Calculated properties

LiCuZn4 [Amm2, #38]; DFT (PBEsol); E_form -0.13 eV/atom